formula & symmetry & system & theory & result \\
\hline
HfCoZn & P21/m, no. 11 & - & DFT (r2SCAN) & average DOS within approximately ±0.4 eV of the Fermi level 0.516 states/eV per atom \\
VPd6Sb & P4/mmm & neutral Pd vacancy (next to 8 Pd and 4 Sb), 32-atom cell & HSEsol & average DOS within approximately ±0.4 eV of the Fermi level 0.364 states/eV per atom; spin polarization around the Fermi energy 28.60 %; total spin magnetic moment of the cell 8.085 μB; maximum atom-resolved spin moment 2.014 μB \\
La2Pd3IrSn4 & C222 & In substituting for Pd (4-fold site), 1 in 9 & GAM & average DOS within approximately ±0.4 eV of the Fermi level 0.667 states/eV per atom \\
FeB (iron monoboride) & Cmcm, no. 63 & point defect Rh_Fe, 1 in 12 & rev-vdW-DF2 & average DOS within approximately ±0.4 eV of the Fermi level 0.791 states/eV per atom; spin polarization around the Fermi energy -52.18 %; total spin magnetic moment of the cell 11.82 μB; maximum atom-resolved spin moment 1.321 μB \\